Calculated properties

With HSE06, we obtain for pyrite titanium(IV) oxide a calculated E_gap of 2.93 eV. In experiments on TiO2 (phase not stated), the band gap is 3.2 eV.
Calculations on ZnBeTe2 in P-4m2 with r2SCAN yield an atomic volume of 25.5 Å^3/atom.
With WC, we obtain for Al2RhRu2Nb in P4mm a calculated E_gap of 0.00 eV.
Calculations on In3AuBa in I4mm ((110) in-plane biaxial strain of -2%) with MS2 yield a near-Fermi-level density of states (DOS, window half-width ≈ 0.2 eV) of 0.401 states/eV per atom.
With OFR2, we obtain for AuSc2O2 in I4/mmm an atomic volume of 14.4 Å^3/atom.
With SevenNet-0 (machine-learned potential), we obtain for Ca4PBiO in I4mm an isotropic shear modulus μ (Hill approximation) of 24.41 GPa, a Young's modulus (Voigt–Reuss–Hill average) of 62.62 GPa, an elastic constant C11 of 87.36 GPa, an elastic constant C12 of 33.55 GPa, an elastic constant C13 of 29.65 GPa and an elastic constant C33 of 73.33 GPa.
Calculations on MgPb4S3Se2 in I4mm with PBEsol yield an atomic volume of 25.4 Å^3/atom.
With SevenNet-0 (machine-learned potential), we obtain for LaAg2InO4 in P-3m1 an elastic constant C44 of 5.34 GPa and a Poisson's ratio from the Hill-averaged bulk and shear moduli of 0.409.
Calculations on Au2CuAsTe4 in I-42m with r2SCAN yield a near-Fermi-level density of states (DOS, window half-width ≈ 0.2 eV) of 0.450 states/eV per atom.
With r2SCAN, we obtain for LaYO2 in R-3m (remark: without LO-TO splitting) a highest optical phonon frequency at Γ of 567 cm^-1.
Calculations on Zn4PdY in R3m with r2SCAN (remark: without LO-TO splitting) yield a highest optical phonon frequency at Γ of 268 cm^-1.
With PBEsol, we obtain for ZnLa2BaTe5 in I4/mcm an elastic constant C44 of 17.54 GPa, a Poisson's ratio from the Hill-averaged bulk and shear moduli of 0.302, a longitudinal sound speed in the polycrystalline material of 3.234 km s⁻¹, a shear sound speed (polycrystalline) of 1.723 km s⁻¹ and an elastic-constant Debye temperature TD of 180.9 K.
With r2SCAN, we obtain for RhCu3 in P63/mmc a phonon-limited in-plane resistivity ρab at 300 K of 13.50 μΩ·cm, a phonon contribution to the c-axis resistivity at 300 K of 31.38 μΩ·cm, an electron-phonon mass enhancement parameter λ of 0.242 and an electronic MFP λe (T = 300 K) of 10.35 nm.
With LDA, we obtain for Rb2AlH5 in P4/mmm an elastic constant C13 of 14.68 GPa, an elastic constant C33 of 66.76 GPa, an elastic constant C44 of 23.29 GPa, a Poisson's ratio from the Hill-averaged bulk and shear moduli of 0.199, a longitudinal sound speed in the polycrystalline material of 4.266 km s⁻¹ and a shear sound speed (polycrystalline) of 2.615 km s⁻¹.
Calculations on Sr3AsBr3 in Pm-3m with LDA (remark: doubtful) yield a ⟨ε∞⟩ of 5.381 and a polarization-averaged long-wavelength refractive index of 2.320.
Calculations on MoSiSb in P4/nmm with HSE06 yield a near-Fermi-level density of states (DOS, window half-width ≈ 0.2 eV) of 0.490 states/eV per atom.
Calculations on Bi4Mg4Rb2KCs in I4mm (lattice fixed to that of CsKRb2Mg4Sb4) with PBEsol yield a lowest zone-centre optic mode frequency (negative when imaginary) of 50.11 cm^-1.
With HSE06, we obtain for AlCu2Ni in P4/mmm a near-Fermi-level density of states (DOS, window half-width ≈ 0.2 eV) of 0.362 states/eV per atom and an avg. Fermi velocity vF of 7.138 10⁵ m/s.
Calculations on Y2GaSi2 in C2/m with r2SCAN yield an atomic volume of 20.5 Å^3/atom.
With r2SCAN+D3(BJ), we obtain for GaInSSe in R3m a lattice parameter along the a axis of 3.788 angstrom, a c-axis length of 24.35 angstrom, a density of 4.867 g cm⁻³, a nearest-neighbor distance averaged over all atoms of 2.494 angstrom, a shortest Se nearest-neighbour distance of 2.593 angstrom and a distance from Se to its farthest first-shell neighbor of 2.593 angstrom.
With HSE06, we obtain for SnRuHf in F-43m a lowest zone-centre optic mode frequency (negative when imaginary) of 130.9 cm^-1.
Calculations on Bi2SO6 in C2/c with AK13 yield a ⟨ε∞⟩ of 4.544 and a polarization-averaged long-wavelength refractive index of 2.132.
Calculations on Ti2NiAl8 in P4/mmm (on the lattice of Zr2NiAl8) with r2SCAN yield a phonon-limited in-plane resistivity ρab at 300 K of 30.96 μΩ·cm, a phonon contribution to the c-axis resistivity at 300 K of 61.52 μΩ·cm, an electron-phonon mass enhancement parameter λ of 0.477 and an electronic MFP λe (T = 300 K) of 4.848 nm.
With EAM (force field), we obtain for NiAl5 in C2/m an isotropic shear modulus μ (Hill approximation) of 37.91 GPa, a Young's modulus (Voigt–Reuss–Hill average) of 100.0 GPa, a Poisson's ratio from the Hill-averaged bulk and shear moduli of 0.319, a longitudinal sound speed in the polycrystalline material of 6.478 km s⁻¹, a shear sound speed (polycrystalline) of 3.340 km s⁻¹ and an elastic-constant Debye temperature TD of 444.0 K.